Calculated properties

With MACE-MPA-0 (machine-learned potential), we obtain for neutral antisite In on the Sb sublattice in GaAlIn2As3Sb (#6) (32-atom cell, chemical potentials of the pure elements) a ΔE_f of 1.07 eV.
With DFT (LDA), we obtain for the NbZrHfN3(11-20) surface (#156) (9.5 Å thin film) a theoretical bandgap of 0.00 eV.
With DFT (PBE), we obtain for Nb2Ta2AsP3 (#8) a formation enthalpy of -0.89 eV/atom.
With DFT (PBE), we obtain for a neutral missing Ge atom (site 1 of 5) in Ge5Si (#186) (36-atom supercell) (remark: doubtful) a total magnetic moment per cell of 0.500 μB and a highest spin magnetic moment among all atomic sites of 0.058 μB.
Calculations on neutral antisite Ge on the Pb sublattice in PbGe (#216) (32-atom supercell, Pb-rich conditions) with DFT (PBE) yield a ΔE_f of -0.75 eV.
With PBE+D3(BJ), we obtain for SnGeS2Se2 (Pm) a volume of 22.3 Å³/atom.
Calculations on the WC-type TaN(11-20) surface (8.8 Å thin film) with PET-OMat-S (machine-learned potential) yield a specific surface energy of 2.58 J/m^2.
With PBE+D3, we obtain for Sn4S7Se (Pm) a theoretical largest energy gap near the Fermi level of 0.796 eV and a theoretical E_gap (HOMO-LUMO) of 0.796 eV.
With DFT (PBEsol), we obtain for Si on the Ga site (next to 1 As and 3 P) in CuPt-ordered Ga2PAs (with 7.14% silicon) a lattice parameter along the a axis of 3.929 Å, a cell parameter along the c axis of 19.20 Å, an average distance from the dopant site to its 4 nearest neighbors of 2.334 Å and a volumetric strain based on volume per atom of 0.223 %.
Calculations on the Cu2Co(100) surface (#139) (3.7 Å thin film) with MEAM (force field) yield a specific surface energy of 1.60 J/m^2.
Calculations on BiSrBa (#44) with PET-MAD-S 1.6+D3(BJ) (machine-learned potential) yield a lowest optical phonon frequency at Γ (imaginary shown as negative) of 41.03 cm-1.
With PBE+D3(BJ), we obtain for In4TeSeS2 (P3m1) a lattice parameter along the a axis of 4.034 Å and a cell parameter along the c axis of 32.95 Å.